Calculated properties

Q: What does transition-state theory on ωB97M-V//r2SCAN+rVV10 give for the reaction O-H* + AlHMe2 → O-AlHMe* + CH4 (AlHMe2 = hydridodimethylaluminium) at a full inhibitor layer of (dimethylamino)trimethylsilane (bound by SiMe3(NMe2) + H* → SiC3H9* + C2H7N; 2.8 per nm²) on a-SiO2 with a surface OH coverage of 4.1 per nm² (surface cell area 1.45 nm², p = 10 Pa) (remark: not checked against measurements; one patch of a glass that a learned potential made; the slab has a lower form; with estimated vibrations)?
A: The Arrhenius activation energy of the reaction from the adsorbed state at 250 °C is 0.99 eV, the log10 of the rate constant from the adsorbed state in s⁻¹ at 250 °C is 3.7, the log10(k_−1/s⁻¹) for the reverse step at 250 °C is -9.6 and the decadic logarithm of the reaction probability per incident molecule at 250 °C is -7.4.

Task: estimate the transition-state theory on HSE06-D3(BJ)//r2SCAN+rVV10 result for the reaction MoO2(acac)* + H2 → MoHO(OH)(acac)* on amorphous Si3N4 with 4.3 NH2 and 4.3 NH per nm², carrying the product of N-H* + MoO2(acac)2 → N-MoO2(acac)* + Hacac (2.33 nm² cell, gas at 10 Pa) (remark: not checked against measurements; its edge-sharing tetrahedra may be unusually reactive; one patch of a glass that a learned potential made; the precursor's own reaction is doubtful; the product can fall back, so it assumes a further step that takes 1 s; the reference surface relaxed to a lower form; the slab has a lower form; with estimated vibrations).
Answer: log10 of the site-normalised net rate (s⁻¹) at 150 °C, parallel reactions not considered -17.4, log10 of the site-normalised net rate (s⁻¹) at 250 °C, parallel reactions not considered -16.2, log10 of the site-normalised net rate (s⁻¹) at 350 °C, parallel reactions not considered -15.4 and log10 of the site-normalised net rate (s⁻¹) at 450 °C, parallel reactions not considered -14.9

Q: What does transition-state theory on optB88-vdW//r2SCAN+rVV10 give for the reaction [C7H17NO2Si]H* + Hf(NMe2)4 → [C7H17NO2Si]Hf(NMe2)3* + HNMe2 (Hf(NMe2)4 = tetrakis(dimethylamido)hafnium) at a full inhibitor layer of (3-aminopropyl)triethoxysilane (bound by APTES + H* → SiC7H18NO2* + C2H6O; 1.7 per nm²), less one molecule per cell, on amorphous HfO2 with 6.7 OH per nm² (1.19 nm² cell, gas at 10 Pa) (remark: not checked against measurements; one patch of a glass that a learned potential made; the reference layer relaxed to a lower form; with estimated vibrations)?
A: The log10 of the rate constant from the adsorbed state in s⁻¹ at 250 °C is -3.2.

Q: What does r2SCAN+rVV10 give for (tert-butylimido)tris(dimethylamido)tantalum adsorbed on a full inhibitor layer of butanethiol (bound by BuSH → C4H9S* + ½ H2; 6.1 per nm²) on bare W(110) (1.48 nm² cell) (remark: not checked against measurements)?
A: The ΔE_ads for the molecularly adsorbed state (negative = stable) is -0.59 eV.

Q: What does transition-state theory on optB88-vdW//r2SCAN+rVV10 give for the reaction [CH3O]* + Ru(tmm)(CO)3 → [CH3O]Ru(tmm)(CO)2* + CO (Ru(tmm)(CO)3 = tricarbonyl(trimethylenemethane)ruthenium) at a full inhibitor layer of trimethoxy(phenyl)silane (bound by SiPh(OMe)3 → SiC8H11O2* + CH3O*; 1.1 per nm²) on clean TiN(100) (surface cell area 1.78 nm², p = 10 Pa) (remark: not checked against measurements; from a constrained structure, not a true saddle; with estimated vibrations)?
A: The Arrhenius activation energy of the reaction from the adsorbed state at 250 °C is 1.94 eV, the log10 of the rate constant from the adsorbed state in s⁻¹ at 250 °C is -5.6, the log10(k_−1/s⁻¹) for the reverse step at 250 °C is 2.6 and the decadic logarithm of the reaction probability per incident molecule at 250 °C is -16.0.

Task: estimate the optB88-vdW//r2SCAN+rVV10 result for the reaction Ru(tmm)(CO)3 → RuC7H6O3* (in which its C bonds to the surface's O; Ru(tmm)(CO)3 = tricarbonyl(trimethylenemethane)ruthenium) on bare amorphous Al2O3 (1.11 nm² cell) (remark: r2SCAN+rVV10 missed its lab check on barriers; one patch of a glass that a learned potential made).
Answer: ETS − E(separated reactants) -0.68 eV

Q: What does rev-vdW-DF2//r2SCAN+rVV10 give for the reaction TiBr4 → TiBr3* + Br* at a full inhibitor layer of aniline (bound by aniline → C6H6N* + ½ H2; 5.4 per nm²), less one molecule per cell, on bare Cu(111) (1.48 nm² cell) (remark: not checked against measurements; an inhibitor lifts off the surface, over an unknown barrier; from a constrained structure, not a true saddle; includes a rearrangement of the surface; the inhibitors move aside, over an unknown barrier; the top may be a constrained point on the way into the layer)?
A: The ETS − E(separated reactants) is 0.43 eV and the change in transition-state energy on inhibition, inhibited minus uninhibited, most favourable site on each surface is 1.61 eV.

Q: What does rev-vdW-DF2//r2SCAN+rVV10 give for the reaction HfCl4 → HfCl3* + Cl* at a full inhibitor layer of butylsilane (bound by SiH3(nBu) → SiC4H10* + H2; 6.3 per nm²), less one molecule per cell, on bare Ru(0001) (1.57 nm² cell) (remark: not checked against measurements; the inhibitors move aside, over an unknown barrier; the reference layer relaxed to a lower form; the top may be a constrained point on the way into the layer)?
A: The ETS − E(separated reactants) is 2.27 eV and the change in transition-state energy on inhibition, inhibited minus uninhibited, most favourable site on each surface is 4.59 eV.

Q: What does transition-state theory on HSE06-D3(BJ)//r2SCAN+rVV10 give for the reaction Si3H8 → SiH(SiH3)2* + H* (opening one of the surface's Si-Si bonds) on hydrogen-terminated silicon (110) surface with one H atom on each topmost Si (surface cell area 1.25 nm², p = 10 Pa) (remark: r2SCAN+rVV10 missed its lab check on sticking probabilities; with estimated vibrations)?
A: The log10 of the rate constant from the adsorbed state in s⁻¹ at 250 °C is -11.3.

Q: What does transition-state theory on rev-vdW-DF2//r2SCAN+rVV10 give for the reaction C4H10O3P* + H2O → BuPO3H2 + OH* at a full inhibitor layer of butylphosphonic acid (bound by BuPO3H2 → PC4H10O3* + H*; 3.8 per nm²) on bare TiSi2(001) in the C54 phase (surface cell area 1.57 nm², p = 10 Pa) (remark: r2SCAN+rVV10 missed its lab check on layers' densities and losses; includes a rearrangement of the surface; the saddle may be that of another motion; the slab has a lower form)?
A: The Arrhenius activation energy of the reaction from the adsorbed state at 250 °C is 0.88 eV and the log10 of the rate constant from the adsorbed state in s⁻¹ at 250 °C is 5.2.

Task: estimate the rev-vdW-DF2//r2SCAN+rVV10 result for the reaction MoO2Cl2 → MoO2Cl2* (between the inhibitors) at a full inhibitor layer of butanethiol (bound by BuSH → C4H9S* + ½ H2; 5.9 per nm²), less one molecule per cell, on bare Mo(110) surface (1.54 nm² supercell) (remark: not checked against measurements; the top may be a constrained point on the way into the layer).
Answer: ETS − E(separated reactants) -0.42 eV

Q: What does HSE06-D3(BJ)//r2SCAN+rVV10 give for the reaction Mo(CO)2(NO)* + H2 → Mo(CO)(NO)(H2)* + CO on Cu2O(100) with 5.6 bridging OH per nm² (a model of copper's native oxide), carrying the product of O-H* + Mo(MeCp)(CO)2(NO) → O-Mo(CO)2(NO)* + MeCpH (1.43 nm² supercell) (remark: not checked against measurements; a higher saddle may lie on the way; the reference surface relaxed to a lower form; the surface rearranged as it relaxed)?
A: The ETS − E(separated reactants) is 1.10 eV.

Q: What does transition-state theory on optB88-vdW//r2SCAN+rVV10 give for the reaction Ge-H* + MoO2Cl2 → Ge-MoO2Cl* + HCl on Ge(100)-2×1:H, with a single H on every dimer atom (surface cell area 1.28 nm², p = 10 Pa) (remark: r2SCAN+rVV10 missed its lab check on sticking probabilities; with estimated vibrations)?
A: The log10 of the site-normalised net rate (s⁻¹) at 150 °C, parallel reactions not considered is -6.9, the log10 of the site-normalised net rate (s⁻¹) at 250 °C, parallel reactions not considered is -5.5, the log10 of the site-normalised net rate (s⁻¹) at 350 °C, parallel reactions not considered is -4.6 and the log10 of the site-normalised net rate (s⁻¹) at 450 °C, parallel reactions not considered is -3.9.

Task: estimate the transition-state theory on optB88-vdW//r2SCAN+rVV10 result for MoO2Cl2 adsorbed on a full inhibitor layer of aniline (bound by aniline → C6H6N* + ½ H2; 3.0 per nm²) on bare Rh(111) surface (surface cell area 0.99 nm², p = 10 Pa) (remark: not checked against measurements; its electronic state is in doubt; r2SCAN+rVV10's magnetism here may be an artefact; with estimated vibrations).
Answer: common logarithm of the fraction of sites occupied by the intact molecule at equilibrium at 400 °C, disregarding reactions -5.8

Q: What does transition-state theory on optB88-vdW//r2SCAN+rVV10 give for the reaction N-H* + MoO2Cl2 → N-MoO2Cl* + HCl on θ-TaN(0001), with a full layer of NH in the places of the next N (0.89 nm² cell, gas at 10 Pa) (remark: not checked against measurements; a structure isn't fully relaxed; its electronic state is in doubt; with estimated vibrations)?
A: The Ea for desorption of the gaseous product (Arrhenius, 250 °C) is 0.28 eV and the log10[k_des(product) (s⁻¹)] at 250 °C is 12.4.

Task: estimate the transition-state theory on HSE06-D3(BJ)//r2SCAN+rVV10 result for the reaction Ge-H* + MoO2Cl2 → Ge-MoO2Cl* + HCl on Si0.5Ge0.5(100), with OH on each dimer's Si and H on its Ge, on alternate sides of the row (1.22 nm² cell, gas at 10 Pa) (remark: r2SCAN+rVV10 missed its lab check on sticking probabilities; a lower path may exist; a lower, reacted state exists; one random arrangement of the alloy; with estimated vibrations).
Answer: log10 of the rate constant from the adsorbed state in s⁻¹ at 250 °C 2.8

Q: What does transition-state theory on r2SCAN+rVV10 give for the reaction Hf(NMe2)4 → C8H23HfN4* + H* (by C-H scission; Hf(NMe2)4 = tetrakis(dimethylamido)hafnium) at a full inhibitor layer of (dimethylamino)trimethylsilane (bound by SiMe3(NMe2) → SiC5H14N* + ½ H2; 1.9 per nm²), less one molecule per cell, on bare Ir(111) (1.59 nm² cell, gas at 10 Pa) (remark: not checked against measurements; assumes that the H is carried off; with estimated vibrations)?
A: The log10 of the site-normalised net rate (s⁻¹) at 150 °C, parallel reactions not considered is 3.5, the log10 of the site-normalised net rate (s⁻¹) at 250 °C, parallel reactions not considered is 4.1 and the log10 of the site-normalised net rate (s⁻¹) at 350 °C, parallel reactions not considered is 4.0.

Q: What does HSE06-D3(BJ)//r2SCAN+rVV10 give for the reaction O-H* + RuCp2 → O-Ru(C5H5)* + CpH (RuCp2 = bis(cyclopentadienyl)ruthenium) on model native oxide of Mo: a-MoO3, 4.1 OH nm⁻² (1.46 nm² supercell) (remark: r2SCAN+rVV10 missed its lab check on barriers; a structure isn't fully relaxed; an electron probably moves on adsorption; from a constrained structure, not a true saddle; its electronic state is in doubt; one patch of a glass that a learned potential made; the adsorbed molecule is an ion)?
A: The activation energy Ea referenced to the adsorbed state is 3.07 eV.

Task: estimate the transition-state theory on rev-vdW-DF2//r2SCAN+rVV10 (no better than guessing on published processes) result for the initial uptake of Mo(C6H6)2 with no inhibitor on natively oxidised molybdenum (modelled by amorphous MoO3 with 4.1 OH per square nanometre) against amorphous SiO2 with 4.1 OH per square nanometre (under 10 Pa of precursor) (remark: this method missed its lab check on sticking probabilities; first steps on ideal surfaces, not a film's selectivity; one patch of a glass that a learned potential made; the limits are for a further step that takes 1 s or no time; the slab has a lower form; this approach missed its lab check on selectivity; uptake on SiO2 may be too low; uptake on oxidised Mo may be too high).
Answer: lower limit of log10 of the uptake rate on oxidized Mo over that on SiO2 at 150 °C 4.5, lower limit of log10 of the uptake rate on oxidized Mo over that on SiO2 at 250 °C 4.5, lower limit of log10 of the uptake rate on oxidized Mo over that on SiO2 at 350 °C 4.4, upper limit of lg(R_Mo,ox/R_SiO2) at T = 150 °C 7.9, upper limit of lg(R_Mo,ox/R_SiO2) at T = 250 °C 9.8 and upper limit of lg(R_Mo,ox/R_SiO2) at T = 350 °C 11.1

Task: estimate the rev-vdW-DF2//r2SCAN+rVV10 result for MoF6 adsorbed on bare Ta(110) surface (1.23 nm² supercell) (remark: this method missed its lab check on desorption; the adsorbed molecule has a nearly broken bond).
Answer: ΔE_ads for the molecularly adsorbed state (negative = stable) -3.14 eV